## Mg₄Rb₂Cs₂Sb₃As in I4mm, #107, on the lattice of Cs2K2Mg4Sb3As
hybrid DFT (HSE06) results
average distance from each atom to its closest neighbor: 3.110 Å
average nearest-neighbor distance at the 8-coordinate Rb site: 3.745 Å

## Mo3WO12 in Cm
rev-vdW-DF2 results
optical absorption threshold at 10 per micron: 2.861 eV
power reflection coefficient at 589 nm: 23.64 %
real refractive index (589 nm): 2.893
extinction coefficient at 589 nm: 0.004
real refractive index (193 nm): 1.685
extinction coefficient at 193 nm: 1.075

## MnAu2 in C2/m
DFT (PBEsol) results
formation energy from the elements: 0.0 eV per atom

## Co2Nb3Ge4 in C2/m, on the lattice of Co2Hf3Ge4
hybrid DFT (HSE06) results
density of states N(E) averaged over approximately E_F ± 0.2 eV: 0.404 states/eV per atom
degree of spin polarisation around E_F: 10.28 %
highest spin moment of any atom: 1.306 μB

## Al₅Co₃Mn₃Ge in Cmm2, #35
PBEsol+SOC results
density of states N(E) averaged over approximately E_F ± 0.4 eV: 0.500 states/eV per atom
highest spin moment of any atom: 2.437 μB
largest orbital moment magnitude on any atom: 0.026 μB

## CdHg₄Se₄Te in Imm2, #44, on the lattice of Hg4ZnSe4Te
HSEsol results
theoretical E_g: 0.0 eV

## Al₈Ta₂W in C2/m, #12, -1% uniaxial strain along [001]
AM05 results
density of states N(E) averaged over approximately E_F ± 0.4 eV: 0.394 states/eV per atom

## GaAlCu₂Se₄ in I4̄, #82
rSCAN results
optical absorption threshold at 10 per micron: 2.088 eV
power reflection coefficient at 589 nm: 31.52 %
real refractive index (589 nm): 3.482
extinction coefficient at 589 nm: 0.501
real refractive index (193 nm): 2.547
extinction coefficient at 193 nm: 1.821